{"compound": "Sn2Si2S2Te3Se3", "system": "two-dimensional (2D) nanosheet", "method": "HSE03", "remark": "doubtful: this k-mesh is coarse for a metal", "vacuum work function [eV]": 5.03}
{"compound": "CoNi2Si6", "space_group": "Immm", "system": "(100) surface, 3.8 Å film", "method": "DFT-LDA", "vacuum work function [eV]": 4.91}
{"compound": "monoclinic AlGa2B3N6(010) surface", "space_group": "Cm, No. 8", "system": "4.3 Å thick layer", "method": "r²SCAN", "specific surface energy [J/m^2]": 1.47}
{"compound": "monoclinic PtPdGeSi", "space_group": "Pm, No. 6", "system": "neutral Ge-site vacancy (next to 4 Pd, 2 Pt and 2 Si), 32 atoms per supercell", "method": "GGA-PBE", "density of states within about 0.4 eV of the Fermi energy [states/eV per atom]": 0.248}
{"compound": "cubic LiZnN", "space_group": "F-43m, No. 216", "system": "neutral native N interstitial, 48 atoms per supercell", "method": "revTPSS", "total magnetization of the cell [μB]": 1.074, "largest atomic spin magnetic moment [μB]": 0.333}
{"compound": "monoclinic Zn4SeS3", "space_group": "Cm, No. 8", "method": "GGA-PBEsol", "average distance from Se to its 4 nearest neighbors [angstrom]": 2.412, "average distance from S to its 4 nearest neighbors [angstrom]": 2.332}
{"compound": "tetragonal NaBi(110) surface", "space_group": "P4/mmm, No. 123", "system": "12.0 Å thick layer", "method": "AM05", "remark": "doubtful", "density of states within about 0.2 eV of the Fermi energy [states/eV per atom]": 0.575}
{"compound": "tetragonal SrYCoO4", "space_group": "I4mm, No. 107", "system": "substitutional Ba on the Sr site, 1-in-5 replacement", "method": "GGA-PBE", "density of states within about 0.4 eV of the Fermi energy [states/eV per atom]": 0.286}
{"compound": "HfSnPt2S8", "system": "two-dimensional (2D) nanosheet", "method": "r²SCAN", "alloy formation energy referenced to the corresponding HfPtS4 and SnPtS4 sheets [meV/atom]": 18.89}
{"compound": "CuZr2", "space_group": "I4/mmm", "method": "DFT-LDA", "density of states within about 0.2 eV of the Fermi energy [states/eV per atom]": 0.595, "average Fermi velocity [10⁵ m/s]": 4.195}
{"compound": "wurtzite InAs", "system": "neutral native As interstitial, in the arsenic-rich limit, using a cell of 36 atoms", "method": "SevenNet-l3i5 (machine-learned potential)", "formation energy [eV]": 1.81}
{"compound": "orthorhombic ScTaGa2As2(110) surface", "space_group": "F222, No. 22", "system": "8.8 Å thick layer", "method": "GGA-PBEsol", "vacuum work function [eV]": 4.03}
{"compound": "MnPdGe", "system": "(10-10) film, about 10 Å thick, with Pt for the outermost Pd", "method": "r²SCAN", "density of states within about 0.2 eV of the Fermi energy [states/eV per atom]": 0.325, "spin polarization P close to the Fermi level [%]": 5.39, "largest atomic spin magnetic moment [μB]": 3.981}
{"compound": "MnNi2Si", "space_group": "Fm-3m", "system": "(110) surface, 6.0 Å film", "method": "GGA-PBE", "vacuum work function [eV]": 4.62}
{"compound": "Sn4Se3S5", "space_group": "Cm", "system": "sheet, 1 layer", "method": "DFT-LDA", "remark": "doubtful", "EA [eV]": 5.48}
{"compound": "monoclinic AlTaO4(100) surface", "space_group": "C2/m, No. 12", "system": "17.4 Å thick layer", "method": "SevenNet-0 (machine-learned potential)", "specific surface energy [J/m^2]": 1.36}
{"compound": "BaNa2S2", "space_group": "P-3m1", "system": "Se substituting for S, 1 in 12", "method": "r²SCAN", "energy of substitution [eV]": 0.10}
{"compound": "tetragonal RuPt", "space_group": "P4/mmm, No. 123", "system": "at a (001) biaxial strain of -1.6%", "method": "DFT-LDA", "density of states within about 0.4 eV of the Fermi energy [states/eV per atom]": 1.270}
{"compound": "trigonal MgCd5Se6", "space_group": "P3m1, No. 156", "system": "neutral Cd-site vacancy (site 1 of 5), 48 atoms per supercell", "method": "r²SCAN", "average nearest-neighbor outward relaxation at the defect site [angstrom]": -0.099, "largest host-atom relaxation distance [angstrom]": 0.143}
{"compound": "Sc3In2Ga3BAl3N12", "space_group": "P3", "method": "PET-OMat-S (machine-learned potential)", "bulk modulus B0 [GPa]": 159}
{"compound": "cubic CuIn5O8", "space_group": "F-43m, No. 216", "system": "neutral In-site vacancy (6-fold site), 28 atoms per supercell", "method": "PBEsol+D3(BJ)", "remark": "doubtful", "density of states within about 0.4 eV of the Fermi energy [states/eV per atom]": 0.428}
{"compound": "rhombohedral Al4HfZrC5", "space_group": "R3m, No. 160", "system": "neutral C-site vacancy (site 5 of 5), 33 atoms per supercell", "method": "DFT-LDA", "density of states within about 0.4 eV of the Fermi energy [states/eV per atom]": 0.083}
{"compound": "rhombohedral RuNi", "space_group": "R-3m, No. 166", "system": "substitutional Pt on the Ni site, 1-in-16 replacement", "method": "GGA-PBE", "energy of substitution [eV]": -0.23}
{"compound": "monoclinic Cu3In2AlO6", "space_group": "C2/m, No. 12", "system": "neutral Al-on-Cu antisite (4-fold site), pure-element reservoirs, 36-atom supercell", "method": "GGA-PBEsol", "formation energy [eV]": -0.74}
{"compound": "orthorhombic HfSnO4(010) surface", "space_group": "Cmmm, No. 65", "system": "3.4 Å thick layer", "method": "GGA-PBEsol", "vacuum work function [eV]": 5.93}
{"compound": "orthorhombic TiSiO4(010) surface", "space_group": "Cmmm, No. 65", "system": "12.5 Å thick layer", "method": "PBE+U", "theoretical smallest valence-to-conduction band gap at the same k-point [eV]": 1.547}
{"compound": "ferroelectric orthorhombic ZrO2(100) surface", "system": "8.0 Å thick layer", "method": "RPBE", "remark": "doubtful: the cells may differ in a second way, such as a distortion that only some of them made, so their differences needn't come from the stated change", "E_vac − E_VBM [eV]": 6.83}
{"compound": "monoclinic WMoSi4", "space_group": "C2/m, No. 12", "method": "MACE-MPA-0 (machine-learned potential)", "bulk modulus B0 [GPa]": 278}
{"compound": "monoclinic P4SeS5", "space_group": "Cm, No. 8", "method": "r2SCAN+D4", "E_form [eV per atom]": -0.07}
{"compound": "TiSi3C4", "space_group": "P3m1", "system": "(11-20) surface, 6.3 Å film", "method": "HSE", "theoretical smallest valence-to-conduction band gap at the same k-point [eV]": 1.954}
{"compound": "AlB2-type VB2", "space_group": "P6/mmm", "system": "C substituting for B, 1 in 16", "method": "DFT-LDA", "density of states within about 0.4 eV of the Fermi energy [states/eV per atom]": 0.417}
{"compound": "orthorhombic CdAs(010) surface", "space_group": "Pbca, No. 61", "system": "7.8 Å thick layer", "method": "GGA-PBEsol", "EA [eV]": 3.97}